Calculated properties

Task: estimate the DD-r2SCAN result for Os_Ge in germanium (Ge) (in its lowest form at each charge).
Answer: isotropic principal value of the elastic dipole (positive if it expands the crystal) (charge 0) -1.4 eV

Task: estimate the r2SCAN molecular dynamics result for the recoil ejection of HF from the surface of rearranged form of amorphous HfO2 with F, then modified (added HF: 5.0 per nm²) (kick along the outward normal to the group HF as a whole, which has 1 F-Hf bond to the surface and whose F lies 2.49 Å below the highest atom, 1.19 nm² cell at 0 K, one trajectory after a recoil of 1.587 eV) (remark: may be off, as the trajectory didn't conserve energy well; a learned potential made the glass).
Answer: gain in potential energy (at 136.3 fs) 0.99 eV and gain in potential energy (at 166.3 fs) 1.05 eV

Task: estimate the hybrid DFT (HSE06) result for interstitial hydrogen in amorphous indium zinc oxide (In:Zn = 1:3) (mean over 6 sites with 2 In + 1 Zn around the hydroxyl's O) (remark: a learned potential made the glass; not checked against measurements).
Answer: lowest single-hop barrier (charge +1, the proton moves to another O) 0.52 eV

Q: What does RPBE//r2SCAN+rVV10 give for the reaction Zr* + F* + HI(g) → ZrI* + HF(g) at the added Zr atom (originally bonded to 6 F) on (100) surface of β-ZrF4 with one ZrF4 unit added (1.54 nm² cell) (remark: not checked against measurements)?
A: The reaction energy of the ligand's uptake is 0.46 eV.

Task: estimate the DFT (r2SCAN) result for an O atom (bonded to 2 In, 1 Ga and 1 Zn; 2.71 Å from the defect) at interstitial H (charge -1; as a hydroxyl; nearest metals Ga at 2.4 Å, In at 2.5 Å, Ga at 2.7 Å, Zn at 2.7 Å and In at 2.7 Å) in amorphous phase of In-Ga-Zn-O with 2:1:1 cation stoichiometry (remark: not checked against measurements; a learned potential made the glass; metals trap two of the electrons, and in HSE06 such forms are almost never as stable as charge +1; includes a lasting rearrangement of the glass; without the cell's charged background, about 0.2 eV higher per unit of positive charge; with the core hole its sign may differ).
Answer: initial-state O 1s binding-energy shift (relative to its element's mean in the defect-free film) 0.27 eV and initial-state O 1s binding-energy shift (relative to the same atom without the defect) -0.23 eV

Q: What does rev-vdW-DF2 give for the conversion of MoBr4* and H* to MoBr3* and HBr* on the mixed Mo–N termination of β-Mo2N(001) (remark: this method missed its lab check; the program warned about an electronic state; close to its periodic image, so may depend on the cell's size; a much lower path may exist; the path's real top is probably higher; probably too high; only an estimate, as no saddle converged; a reactant or product has no intact minimum)?
A: The activation barrier from the separately adsorbed reactants is 2.77 eV.

Q: What does ωB97M-V on a saddle from the learned potential OrbMol-v2 give for the gas-phase protolysis Ru(Me-amd)2(CO)2 + HCl → Ru(Me-amd)Cl(CO)2 + HMe-amd (HMe-amd: N,N'-dimethylacetamidine, Me-amd: N,N'-dimethylacetamidinate) (remark: not checked against measurements; DFT didn't confirm this saddle)?
A: The transition-state electronic energy relative to the separated reactants (singlet path, step 1 of 2) is -9.4 kJ/mol.

Task: estimate the hybrid DFT (HSE06) result for near-interface N_O in an a-Al2O3/a-InGaZnO4 stack (1.4 Å into the amorphous Al2O3 from interface 2, at a site bonded to 3 Al) (remark: one site in one model; this method missed its lab check).
Answer: isotropic N-14 hyperfine coupling of the atom with the most spin (charge state +4) 43.6 MHz

Q: What does RPBE give for He_i in cubic cobalt metal (Co) [Fm-3m, No. 225] (ferromagnetic, most stable site, He next to 4 Co, He taken from He gas) (remark: not checked against measurements)?
A: The solution energy (without zero-point energy) is 4.57 eV and the solution energy (with zero-point energy) is 4.65 eV.

Q: What does optB88-vdW//rev-vdW-DF2 give for the reaction Rh(C2H4)2(Cp)* + O* → Rh(C2H4)2* + cyclo[CH(O)CHCHCHCH]* on Rh(100) (remark: this method puts whole depositions too far uphill; an adsorbate's ring lies on the surface, and has nearly left its metal)?
A: The reaction energy (each species adsorbed separately) is -0.54 eV.

Task: estimate the hybrid DFT (HSE06) result for the (Mg_Si–Si_C) defect complex in 4H-carborundum (in its lowest form at each charge) (remark: not checked against measurements).
Answer: transition level above valence band (+3/0) 1.14 eV, pressure coefficient of the transition level's height above the valence band (+3/0) 15 meV/GPa and pressure coefficient of the transition level's depth below the conduction band (+3/0) -13 meV/GPa

Task: estimate the HSE06-D3(BJ)//r2SCAN+rVV10 result for the reaction Sb (adatom) + Si (top layer) → Sb (top layer) + Si (adatom) (an adatom's exchange into the top layer) on clean Si(001)-2×1 with +3.0% in-plane biaxial strain (2.51 nm² cell) (remark: not checked against measurements; a bare dimer is flat rather than buckled in some state; a structure isn't fully relaxed; its electronic state is in doubt; on this stretched face a flat dimer may be lower).
Answer: reaction energy -0.12 eV

Task: estimate the ωB97M-V on a saddle from the learned potential OrbMol-v2 result for the homogeneous gas reaction in which CuI oxidatively adds CH3CH2I to afford Cu(C2H5)I2 (remark: not checked against measurements; DFT didn't confirm this saddle; backside and radical paths weren't searched).
Answer: transition-state electronic energy relative to the separated reactants (singlet path) -24.1 kJ/mol

Task: estimate the r2SCAN+rVV10 result for the reaction Ga(CH3)3(g) → Ga(CH3)2* + CH3* (dissociative adsorption) at the two atoms of one dimer (bare Si and bare Si) on otherwise Cl-terminated Si(001)-(2×1) (2.36 nm² cell) (remark: this method missed its lab check on barriers; no saddle was found; the barrier from the intact adsorbed state is unknown).
Answer: activation barrier (from the start of the path) 0.00 eV

Q: What does HSE06 on r2SCAN geometries give for an O atom (bonded to 3 In and 1 Zn; 2.70 Å from the defect) at an O vacancy holding one H (charge +1; as H on metal; the missing O was bonded to 2 In, 1 Ga and 1 Zn; nearest metals Ga at 1.7 Å, In at 2.2 Å, In at 2.3 Å, Zn at 2.7 Å and Ga at 3.2 Å) in amorphous In-Ga-Zn oxide (In:Ga:Zn = 3:1:1) (remark: such values missed their lab check; a learned potential made the glass; includes a lasting rearrangement of the glass)?
A: The quadrupole coupling C_Q of ¹⁷O is 3.14 MHz.

Task: estimate the PBEsol ΔSCF on r2SCAN+rVV10 geometries result for a surface Si atom (bonded to 2 O and N, and to O of the adsorbate; 1.8 Å below the adsorbate-free surface's top heavy atom) beside the adsorbed product of the step NH2* + H2O2 → OOH* + NH3 on non-crystalline Si2N2O with 1.7 NH2, 3.4 OH and 3.4 NH terminations per nm² (coverage 0.85 per nm²) (remark: its lab check passed, but had no case like this; one small patch, and a learned potential made the glass; the surface is metastable, as it has a lower form; the product may have lower forms).
Answer: core-level Si 2p3/2 binding energy (from the vacuum level of the adsorbate-free surface, calibrated to one measured line) 107.02 eV and core-level Si 2p3/2 binding-energy shift (relative to the substrate's own line) 0.56 eV